Calculated properties

Task: estimate the DFT-r2SCAN result for HgInGaTe₄ [I4̄].
Answer: hole mass (harmonic mean over directions) 0.216 m_e, shear modulus (Hill average) 16.30 GPa, Young's modulus (Hill average) 41.03 GPa, elastic constant C11 42.05 GPa and elastic constant C12 22.19 GPa

Task: estimate the rSCAN result for Nb₃Sb [Pm3̄n] (at 4 GPa) (remark: doubtful).
Answer: density of states within about 0.2 eV of the Fermi level 0.486 states/eV per atom

Q: What does DFT-PBEsol give for Mg₂Sn₂PAs₃ [C2] (remark: doubtful)?
A: The mean electronic relative permittivity is 11.28 and the long-wavelength refractive index (mean over directions) is 3.359.

Task: estimate the DFT-PBEsol result for Cs₂RbKCl₂F₂ [P2/m].
Answer: mean electronic relative permittivity 2.319 and long-wavelength refractive index (mean over directions) 1.523

Task: estimate the DFT-PBEsol result for Nb₄W₃Al [Pmmm] (remark: without LO-TO splitting).
Answer: top optical phonon 347 cm⁻¹

Q: What does PET-OMat-S+D3(BJ) (machine-learned potential) give for NaK₃ZrSe₄ [P4̄3m] (remark: without LO-TO splitting)?
A: The top optical phonon is 258 cm⁻¹.

Task: estimate the DFT-r2SCAN result for Y₃Rh₂Ag [P4/mmm] (+1.5% (001) biaxial strain, out-of-plane dimension fixed).
Answer: calculated band gap 0.0 eV

Task: estimate the DFT-PBEsol result for La₃Sn [I4/mmm].
Answer: lattice constant a 4.878 Å, lattice constant c 10.15 Å, density 7.362 g/cm³ and mean distance to the nearest neighbour 3.450 Å

Q: What does r²SCAN+SOC give for Zr₃N [P6₃22]?
A: The energy of formation is -1.1 eV per atom.

Q: What does PBEsol+D3(BJ) give for ordered Ga₀.₅Al₀.₅As [P3m1] (+1.5% (0001) biaxial strain, out-of-plane dimension fixed)?
A: The energy relative to the unstrained cell is 5.702 meV/atom and the mean in-plane stress, positive in tension is 2.657 GPa.

Task: estimate the DFT-r2SCAN result for CsAcSe₂ [P6₃/mmc] (+0.8% (112̄0) biaxial strain).
Answer: lattice constant a 4.643 Å, lattice constant c 16.98 Å, density 5.464 g/cm³, mean distance to the nearest neighbour 3.286 Å, shortest distance from Cs to its first shell of neighbours 3.709 Å and longest distance from Cs to its first shell of neighbours 3.718 Å

Q: What does MS1 give for MoNbAl₂ [P4/mmm] (at the lattice parameters of TiNbAl₂)?
A: The calculated band gap is 0.0 eV.